crystal	space group	case	functional	remark	result
cubic Nb3Rh	Pm-3n	W substituting for Nb, with 8.33% tungsten	r²SCAN	-	density of states within about 0.4 eV of the Fermi level 0.863 states/eV per atom
Ga5N2As2Sb	R3m	Sn substituting for As (site 1 of 2), 1 in 8	r²SCAN	-	substitution energy 1.85 eV
trigonal TiP2O6F2	P-3	atomically thin sheet, thickness of 2 layers	LDA+U	-	ionization energy 8.37 eV
TiMoSn	I4/mmm	(110) surface, 4.4 Å film	HSE	doubtful: it includes the strain energy of another functional's geometry	surface energy 1.69 J/m²
hexagonal BaBrI	P-62m	-	GGA-PBEsol	-	hole mass (harmonic mean over directions) 0.703 m_e; shear modulus (Hill average) 14.25 GPa; Young's modulus (Hill average) 36.83 GPa; elastic constant C11 47.71 GPa; elastic constant C12 19.53 GPa; elastic constant C13 22.64 GPa
monoclinic Sc3Ir2Cu	P2/m	-	DFT-LDA	-	density of states within about 0.4 eV of the Fermi level 0.542 states/eV per atom
monoclinic Cd4SnGeO8	C2/m	-	HSE	-	calculated widest gap near the Fermi level 1.825 eV; calculated gap between filled and empty levels 1.825 eV
orthorhombic Sc2WBiO8	Cmmm	(010) facet, 6.9 Å thick film	HSE	-	density of states within about 0.2 eV of the Fermi level 0.121 states/eV per atom
orthorhombic Pd4Te	Fdd2	(010) facet, 13.2 Å thick film	TM	-	density of states within about 0.2 eV of the Fermi level 0.663 states/eV per atom
hexagonal YRuP	P-62m	neutral H interstitial, 27-atom supercell, elemental reference states	DFT-LDA	doubtful: it includes the strain energy of another functional's geometry	formation energy -0.32 eV
trigonal CdZn5S2Se4	P3m1	-	WC	-	calculated widest gap near the Fermi level 1.331 eV; calculated gap between filled and empty levels 1.331 eV
monoclinic La2CuSi2	C2/m	-	HSE	doubtful: it includes the strain energy of another functional's geometry	formation energy -0.72 eV per atom
rhombohedral In3Se4	R-3m	Ti substituting for In (3-fold site), substituted fraction x = 1/12	r²SCAN	-	density of states within about 0.4 eV of the Fermi level 0.267 states/eV per atom
ZrMo2O8	C2/m	-	rSCAN	-	median energy of the optical transitions 6.732 eV
cubic Fr2AgF6	Fm-3m	neutral missing Fr atom, supercell of 36 atoms	r2SCAN-L	doubtful: the average over energy may be far from the value at the Fermi level itself, and can even change the other way	density of states within about 0.4 eV of the Fermi level 0.627 states/eV per atom
σ-Ni2P2O7	-	neutral missing O atom (site 1 of 4), supercell of 44 atoms	sX-LDA	not the ground state	calculated widest gap near the Fermi level 6.148 eV; calculated gap between filled and empty levels 6.148 eV; net spin moment of the cell 16 μB; largest spin moment on one atom 1.847 μB